H$_{6}$O$_{2}$ICl (space group R3m), (0001)-plane biaxial strain: -3%, cell clamped out of plane
functional: r2SCAN+D3(BJ)
remark: without LO-TO splitting
highest-frequency Γ mode without LO–TO splitting: 3030 1/cm

CsScTe$_{2}$ (space group P6$_{3}$/mmc)
functional: GGA-PBEsol
remark: without LO-TO splitting
highest-frequency Γ mode without LO–TO splitting: 241 1/cm